bare p(2×2) buckled-dimer (100) surface of silicon modified by adding 6.8 HBr per square nanometer, recoil ejection of SiBr3(SiH) from the surface, 7.341 eV center-of-mass recoil of SiBr$_3$(SiH) along the outward normal, with its Si atom 3.10 Å below the highest atom and 2 Si-Si bonds to the substrate, cell area 1.18 nm², T = 0 K, one trajectory by r2SCAN molecular dynamics → force pulling the SiBr$_3$(SiH) fragment back toward the surface at 24.99 fs 2.58 eV/Å, force pulling the SiBr$_3$(SiH) fragment back toward the surface at 49.19 fs 2.83 eV/Å, force pulling the SiBr$_3$(SiH) fragment back toward the surface at 79.99 fs 3.06 eV/Å, force pulling the SiBr$_3$(SiH) fragment back toward the surface at 115.19 fs 3.29 eV/Å, force pulling the SiBr$_3$(SiH) fragment back toward the surface at 172.39 fs 2.62 eV/Å, force pulling the SiBr$_3$(SiH) fragment back toward the surface at 293.39 fs 0.16 eV/Å